r2SCAN run on Ba₂BiInO₆ in Fm3̄m, (100) slab, terminated by Ba₂O₂ over BiInO₄ and, on the other side, terminated by BiInO₄ over Ba₂O₂ finished: γ_avg = 1.05 J m-2, azimuthally averaged mean surface stress (tensile > 0) = 1.2 N/m
r2SCAN run on Cu₄Ti₇S₁₆ in R3m, (101̄1) slab, terminated by 4 S over Cu, 3 Ti and Cu and, on the other side, terminated by Cu over 3 S finished: γ_avg = 0.58 J m-2, azimuthally averaged mean surface stress (tensile > 0) = 0.5 N/m
r2SCAN run on FeNiP in P-62m, (11-21) surface, ending in 2 P over 2 Fe and, on the other side, ending in NiP over Fe finished: γ_avg = 1.29 J m-2, azimuthally averaged mean surface stress (tensile > 0) = 2.5 N/m
r2SCAN run on V₆C₂N in P3̄1m, (0001) slab, terminated by N over 3 V and, on the other side, terminated by 3 V over 2 C finished: γ_avg = 3.57 J m-2, azimuthally averaged mean surface stress (tensile > 0) = 1.1 N/m
r2SCAN run on ZnBeSe₂ in Cm, (301̄) slab, terminated by Zn₂Be₂Se₃ over Se and, on the other side, terminated by Se over Zn₂Be₂Se₃ finished: γ_avg = 0.49 J m-2, bulk CBM minus lowest unoccupied surface-state energy = 0.29 eV, azimuthally averaged mean surface stress (tensile > 0) = 0.4 N/m
r2SCAN run on cubic CuIr₂S₄, (111) slab, terminated by Ir over Cu and, on the other side, terminated by Cu over 3 S finished: γ_avg = 1.11 J m-2, azimuthally averaged mean surface stress (tensile > 0) = -0.6 N/m
r2SCAN run on MoCr₂MnAl₂ in P4mm, (001) slab, terminated by Al over Mn and, on the other side, terminated by Cr over Cr and Al finished: γ_avg = 1.89 J m-2, azimuthally averaged mean surface stress (tensile > 0) = 1.7 N/m
r2SCAN run on SrAu3In3 in Pmmn, (001) surface, ending in 2 In over Au and, on the other side, ending in Sr over In finished: γ_avg = 0.78 J m-2, azimuthally averaged mean surface stress (tensile > 0) = 0.8 N/m
r2SCAN run on Y3ScAg4 in P4/mmm, (001) surface, ending in Y over Ag, Y and Ag and, on the other side, ending in Ag over Y and Ag finished: γ_avg = 1.28 J m-2, azimuthally averaged mean surface stress (tensile > 0) = 0.9 N/m
r2SCAN run on Bi₆ZrO₁₂ in R3̄, (101̄1) slab, terminated by O over Bi and, on the other side, terminated by BiO over O finished: γ_avg = 0.34 J m-2, azimuthally averaged mean surface stress (tensile > 0) = 0.3 N/m
r2SCAN run on Mg2FeIr5B2 in P4/mbm, (100) surface, ending in B over Ir and, on the other side, ending in Mg over Ir finished: γ_avg = 2.38 J m-2, azimuthally averaged mean surface stress (tensile > 0) = 1.4 N/m
r2SCAN run on Mn₃Co₄Si in I4/mmm, (001) slab, terminated by 2 Mn over 2 Co and, on the other side, terminated by 2 Co over MnSi finished: γ_avg = 2.40 J m-2, azimuthally averaged mean surface stress (tensile > 0) = 2.7 N/m
r2SCAN run on lanthanum yttriate in Ibca, (101) slab, terminated by YO₂ over O and, on the other side, terminated by YO₂ over La₂O₂ finished: γ_avg = 1.06 J m-2, ESS − EV (filled surface states) = 0.15 eV, bulk CBM minus lowest unoccupied surface-state energy = 0.62 eV, azimuthally averaged mean surface stress (tensile > 0) = 0.4 N/m
r2SCAN run on Ti₂GeN in P6₃/mmc, (101̄1) slab, terminated by Ge over Ti and N and, on the other side, terminated by Ti over N finished: γ_avg = 1.71 J m-2, azimuthally averaged mean surface stress (tensile > 0) = 2.8 N/m
r2SCAN run on double perovskite Sr₂InOsO₆, (001) slab, terminated by O over 2 Sr and, on the other side, terminated by 2 O over InOs finished: γ_avg = 1.33 J m-2, ESS − EV (filled surface states) = 0.27 eV, azimuthally averaged mean surface stress (tensile > 0) = 1.5 N/m
r2SCAN run on C15 LaMg2 in Fd-3m, (111) surface, ending in half a plane of La over Mg and, on the other side, ending in half a plane of La over 3 Mg finished: γ_avg = 0.96 J m-2, azimuthally averaged mean surface stress (tensile > 0) = 0.4 N/m